Computed values

NbN [#189] by SCAN+rVV10 → DOS near EF (about ±0.4 eV) 0.154 states/eV per atom